Formula	System	Method	Remark	Infrared intensity per cell for polarization perpendicular to the surface [km/mol]
(101) surface of α-cristobalite SiO2 with 4.9 Q³ silanols/nm²	band of the O-H stretch of OH bonded to Hf and Ti (one mode per cell) at the reacting site after the step Hf-O-H* + TiCl4 → Hf-O-TiCl3* + HCl (earlier: HfCl4 binds at O-H and loses Cl as HCl, then H2O replaces the grafted group's Cl with OH, releasing HCl (three times)), 1.6 nm² per periodic cell	r²SCAN+rVV10	not checked against measurements; the product may have lower forms	6.4